When a single Pt adatom on monolayer h-BN under 3% of biaxial tension is calculated with r2SCAN+rVV10 (remark: this method missed its lab check on metal adatoms), the adatom adsorption energy, E_ads = E(slab+atom) − E(slab) − E(atom) is -1.925 eV.

We ran RPBE on a single W adatom on Ta(110) with Ti in a quarter of its top layer (remark: the same calculation in r2SCAN+rVV10 missed its lab check on metal adatoms; the added element's arrangement is assumed) and found that its adatom adsorption energy, E_ads = E(slab+atom) − E(slab) − E(atom) is -6.074 eV.

We ran RPBE on a lone Sn adatom on TiN(111) with a complete NH adlayer where the next N atoms would sit (remark: the same calculation in r2SCAN+rVV10 missed its lab check on metal adatoms; an idealized termination) and found that its adatom adsorption energy, E_ads = E(slab+atom) − E(slab) − E(atom) is -1.713 eV.

When an isolated Y adatom on Pt(100) is calculated with PBEsol (remark: the same calculation in r2SCAN+rVV10 missed its lab check on metal adatoms), the adatom adsorption energy, E_ads = E(slab+atom) − E(slab) − E(atom) is -8.356 eV.